Simulation summary

When the NH3-promoted aqueous-phase hydrolysis of the Si-Ge linkage in the SiH(GeH3)(OH)-GeH3 cluster representing SiGe (microsolvated by 3 extra waters, 1 mol/L etchant, associative route) is calculated with PBE0-D3(BJ)/SMD//B3LYP-D4 (remark: this method missed its lab check; in ωB97M-V/SMD it lies below a neighboring minimum, so is no barrier from that side), the Gibbs free energy of TS2 (Si–Ge bond cleavage) relative to the separated reactants at 25 °C is 40.9 kJ/mol. When the reaction of SiF3-PH2 (a cluster model of phosphorus-doped silicon) with water in aqueous solution that cleaves the Si-P bond (associative reaction in pure water with 3 more waters included explicitly) is calculated with ωB97M-V/C-PCM//B3LYP-D4 (remark: this method missed its lab check; in ωB97M-V/SMD it lies below a neighboring minimum, so is no barrier from that side), the Gibbs free energy of the second transition state (H transfer) relative to the separated reactants at 25 °C is 21.0 kJ/mol. When the aqueous cleavage of the Si-Si bond of Si(OH)-Si at a corner of a ten-atom cage cut from silicon and capped with H, as on a (111) face (a cluster model of silicon) by F⁻ with NH4⁺ (3 extra explicit H2O, [preassociated etchant] = 1 M, associative mechanism) is calculated with LC-ωPBE-D3(BJ)/SMD//B3LYP-D4 (remark: this method missed its lab check; no saddle was found, so a constrained structure stands in for it), the ΔG_TS2 (Si-Si breaking, T = 25 °C, relative to the free reactants) is 82.9 kJ/mol. We ran ωB97M-V/C-PCM//B3LYP-D4 on the aqueous cleavage of the Hf-O bond of Hf(OH)3-OHf(OH)3 (a cluster model of HfO2) by HF with H3O⁺ (3 further explicit waters, etchant at 1 mol/L, its parts already together, a path on which the metal first binds the new group) (remark: this method missed its lab check; includes the metal's uptake of water; the metal may hold too few waters; forms with a further bridge, which can be much lower, were left out) and found that its Gibbs free energy of TS2 (Hf–O bond cleavage) relative to the separated reactants at 25 °C is -203.8 kJ/mol. We ran LC-ωPBE-D3(BJ)/SMD//B3LYP-D4 on Si–O bond cleavage in Si(OH)F2-OSiH3 (a cluster model of SiO2) by H3PO4 in aqueous solution (microsolvated by 2 extra waters, 1 mol/L etchant, associative route) (remark: this method missed its lab check; in ωB97M-V/SMD it lies below a neighboring minimum, so is no barrier from that side) and found that its Gibbs free energy of the second transition state (H transfer) relative to the separated reactants at 25 °C is 40.3 kJ/mol and its TS3 free energy vs. free reactants (Si-O bond rupture, 25 °C) is 44.2 kJ/mol. We ran ωB97M-V/C-PCM//B3LYP-D4 on the In–O bond-breaking reaction of the In2O3 model cluster In(OH)2(H2O)-OIn(OH)2(H2O) with HO2⁻ (O–O bond retained) in water (extra explicit waters: 3, etchant: 1 M, path: new group binds to the metal first) (remark: this method missed its lab check; in ωB97M-V/SMD it lies below a neighboring minimum, so is no barrier from that side; includes the metal's uptake of water; the metal may hold too few waters; forms with a further bridge, which can be much lower, were left out) and found that its Gibbs free energy of the second transition state (H transfer) relative to the separated reactants at 25 °C is -108.6 kJ/mol. When the Si–Si bond-breaking reaction in H2O solution between the NH2O⁻ anion and a corner Si(OH)-Si unit of the H-saturated Si10 cage representing a silicon (111) facet (microsolvated by 3 extra waters, 1 mol/L etchant, associative route) is calculated with ωB97M-V/SMD//B3LYP-D4 (remark: this method missed its lab check; no saddle was found, so a constrained structure stands in for it), the ΔG_TS2 (Si-Si breaking, T = 25 °C, relative to the free reactants) is 8.0 kJ/mol. We ran ωB97M-V/C-PCM//B3LYP-D4 on the aqueous cleavage of the In-As bond of In(OH)2(H2O)-AsH2 (a cluster model of InAs) by acid hydrolysis with H3O⁺ (1 further explicit water, etchant at 1 mol/L, hydrolysis) (remark: this method missed its lab check; in ωB97M-V/SMD it lies below a neighboring minimum, so is no barrier from that side; includes the metal's uptake of water; the metal may hold too few waters; with so few waters the separated reactants lie too high, so the etchant seems too reactive) and found that its Gibbs free energy of TS2 (In–As bond cleavage) relative to the separated reactants at 25 °C is 2.0 kJ/mol. When the Zr-O bond-breaking step in the wet etch of Zr(OH)3-OSi(OH)3 (cluster model of Zr silicate) by aqueous HF with H3O⁺ (1 M pre-complexed etchant, +3 explicit H2O, new metal-ligand bond forms first) is calculated with PBE0-D3(BJ)/SMD//B3LYP-D4 (remark: this method missed its lab check; includes the metal's uptake of water; the metal may hold too few waters; forms with a further bridge, which can be much lower, were left out), the G_rel of the 2nd TS (3 H transfers, T = 25 °C, zero at isolated reactants) is -70.8 kJ/mol and the TS3 free energy vs. free reactants (Zr-O bond rupture, 25 °C) is -44.2 kJ/mol. When the aqueous cleavage of the Si-O bond of Si(CH3)2-O in the ring Si(CH3)2O(SiH2O) (a cluster model of a low-k organosilicate) by HF with H3O⁺ (3 further explicit waters, etchant at 1 mol/L, its parts already together, associative path) is calculated with LC-ωPBE-D3(BJ)/SMD//B3LYP-D4 (remark: this method missed its lab check; in ωB97M-V/SMD it lies below a neighboring minimum, so is no barrier from that side), the Gibbs free energy of the second transition state (H transfer) relative to the separated reactants at 25 °C is 35.1 kJ/mol. We ran ωB97M-V/C-PCM//B3LYP-D4 on the aqueous cleavage of the Si-O bond of SiF3-OSi(CH3)3 (a cluster model of a silylated oxide or low-k film) by water (3 further explicit waters, in pure water, associative path) (remark: this method missed its lab check; in ωB97M-V/SMD it lies below a neighboring minimum, so is no barrier from that side) and found that its Gibbs free energy of the second transition state (H transfer) relative to the separated reactants at 25 °C is 36.0 kJ/mol. When the aqueous cleavage of the Si-H bond of Si(OSiH3)(SiH3)2-H (a cluster model of silicon's native oxide) by water (helped by H3PO4) (3 further explicit waters, etchant at 1 mol/L, associative path) is calculated with PBE0-D3(BJ)/SMD//B3LYP-D4 (remark: this method missed its lab check; in ωB97M-V/SMD it lies below a neighboring minimum, so is no barrier from that side), the G_rel of the 2nd TS (2 H transfers, T = 25 °C, zero at isolated reactants) is 78.1 kJ/mol. When aqueous Ti–N bond cleavage by HF and H3O⁺ in the TiF3-NHTi(OH)3 cluster model of an oxidized titanium nitride surface (1 M pre-complexed etchant, +3 explicit H2O, new metal-ligand bond forms first) is calculated with ωB97M-V/SMD//B3LYP-D4 (remark: this method missed its lab check; in ωB97M-V/SMD it lies below a neighboring minimum, so is no barrier from that side; includes the metal's uptake of water; the metal may hold too few waters; forms with a further bridge, which can be much lower, were left out), the Gibbs free energy of the second transition state (H transfer) relative to the separated reactants at 25 °C is -90.9 kJ/mol. We ran ωB97M-V/SMD//B3LYP-D4 on the reaction in which Br2 in water oxidizes the germanium–selenium bond of the GeSe model cluster GeH2(OH)-SeGeH3 (with 3 extra water molecules treated explicitly, 1 mol L⁻¹ etchant, oxidation via a multistep mechanism) (remark: this method missed its lab check; no saddle was found, so a constrained structure stands in for it) and found that its Gibbs energy of the second transition state relative to the separated reactants (Ge-O forms, Ge-Se breaks and Br-Br breaks, 25 °C) is 6.5 kJ/mol. We ran ωB97M-V/SMD//B3LYP-D4 on the aqueous cleavage of the Ge-Ge bond of Ge(GeH3)2(OH)-GeH3 (a cluster model of germanium) by water (helped by H3PO4) (3 further explicit waters, etchant at 1 mol/L, direct path with no adduct) (remark: this method missed its lab check; in ωB97M-V/SMD it lies below a neighboring minimum, so is no barrier from that side) and found that its G_rel of the 2nd TS (3 H transfers, T = 25 °C, zero at isolated reactants) is 139.2 kJ/mol. When H2O2-mediated Ta–O bond scission in the Ta2O5 model cluster TaO(OH)2-OTaO(OH)2 in water without cleavage of the etchant's O–O bond (extra explicit waters: 3, etchant: 1 M, path: new group binds to the metal first) is calculated with PBE0-D3(BJ)/SMD//B3LYP-D4 (remark: this method missed its lab check; in ωB97M-V/SMD it lies below a neighboring minimum, so is no barrier from that side; includes the metal's uptake of water; the metal may hold too few waters; forms with a further bridge, which can be much lower, were left out), the Gibbs free energy of the second transition state (H transfer) relative to the separated reactants at 25 °C is -68.8 kJ/mol. When HF-driven scission of the Ge–O bond of Ge(GeH3)(OH)2–OGeH3, a cluster model of native germanium oxide, in aqueous solution (microsolvated by 3 extra waters, 1 mol/L etchant, associative route) is calculated with PBE0-D3(BJ)/SMD//B3LYP-D4 (remark: this method missed its lab check; in ωB97M-V/SMD it lies below a neighboring minimum, so is no barrier from that side), the G_rel of the 2nd TS (2 H transfers, T = 25 °C, zero at isolated reactants) is 47.5 kJ/mol and the relative Gibbs energy of the third transition state (hydrogen transfer, 25 °C, separated reactants = 0) is 46.0 kJ/mol. We ran PBE0-D3(BJ)/SMD//B3LYP-D4 on aqueous Si-O scission with HF2⁻ as the etching species (Si(OH)2F-OSiH3 cluster for SiO2) (microsolvated by 6 extra waters, 1 mol/L etchant, associative route) (remark: this method missed its lab check; in ωB97M-V/SMD it lies below a neighboring minimum, so is no barrier from that side) and found that its Gibbs free energy of the second transition state (H transfer) relative to the separated reactants at 25 °C is 31.0 kJ/mol. We ran LC-ωPBE-D3(BJ)/SMD//B3LYP-D4 on the aqueous cleavage of the Si-H bond of SiH(GeH3)2-H (a cluster model of SiGe) by water (helped by NH3) (3 further explicit waters, etchant at 1 mol/L, associative path) (remark: this method missed its lab check; no saddle was found, so a constrained structure stands in for it) and found that its Gibbs free energy of TS2 (Si–H bond cleavage) relative to the separated reactants at 25 °C is 102.6 kJ/mol. When Si–H oxidation in Si(SiH3)3–H (Si model cluster) by HO2⁻(aq) (with 4 extra water molecules treated explicitly, 1 mol L⁻¹ etchant, oxidation via a multistep mechanism) is calculated with ωB97M-V/C-PCM//B3LYP-D4 (remark: this method missed its lab check; probably too high, as this functional overestimates saddles with a long O-O bond), the relative free energy ΔG of transition state 2 (H–O formation with rupture of Si–H and O–O) at 25 °C with the separated reactants taken as zero is 92.0 kJ/mol. When the wet-etch step in which H2PO4⁻(aq) cleaves the Zn-O bond of Zn(OH)(H2O)2-OZn(OH)(H2O)2 (a cluster standing in for IGZO, ITO or another oxide of In, Ga, Zn or Sn) (extra explicit waters: 3, etchant: 1 M, path: new group binds to the metal first) is calculated with PBE0-D3(BJ)/SMD//B3LYP-D4 (remark: this method missed its lab check; in ωB97M-V/SMD it lies below a neighboring minimum, so is no barrier from that side; includes the metal's uptake of water; the metal may hold too few waters; forms with a further bridge, which can be much lower, were left out), the Gibbs free energy of the second transition state (H transfer) relative to the separated reactants at 25 °C is -34.8 kJ/mol. When HF2⁻ attack, with NH4⁺, on the Si-Si bond of Si(OH)-Si in water, at a corner site of a ten-atom Si cluster capped with H that models a Si(111) surface (3 extra explicit H2O, [preassociated etchant] = 1 M, associative mechanism) is calculated with PBE0-D3(BJ)/SMD//B3LYP-D4 (remark: this method missed its lab check; no saddle was found, so a constrained structure stands in for it), the ΔG(TS2) vs. separated reactants (Si-Si breaks, H transfer, 25 °C) is 76.1 kJ/mol. We ran PBE0-D3(BJ)/SMD//B3LYP-D4 on Y–O bond cleavage in YCl2(H2O)-OY(OH)2(H2O) (a cluster model of Y2O3) by H3PO4 in aqueous solution (extra explicit waters: 3, etchant: 1 M, path: new group binds to the metal first) (remark: this method missed its lab check; includes the metal's uptake of water; the metal may hold too few waters; forms with a further bridge, which can be much lower, were left out) and found that its G_rel(TS2) at 25 °C (Y–O bond making, isolated reactants = 0) is -148.8 kJ/mol, its second-intermediate free energy referenced to the free reactants (bond not yet broken, entering group other than water bonded to the metal, 25 °C) is -163.4 kJ/mol and its relative Gibbs energy of the third transition state (hydrogen transfer, 25 °C, separated reactants = 0) is -126.9 kJ/mol. We ran PBE0-D3(BJ)/SMD//B3LYP-D4 on the aqueous cleavage of the Ge-O bond of Ge(GeH3)3-OH (a cluster model of germanium) by F⁻ (microsolvated by 3 extra waters, 1 mol/L etchant, associative route) (remark: this method missed its lab check; in ωB97M-V/SMD it lies below a neighboring minimum, so is no barrier from that side) and found that its ΔG(TS2, Ge–O cleavage + H transfer) vs. separated reactants at 25 °C is 75.3 kJ/mol.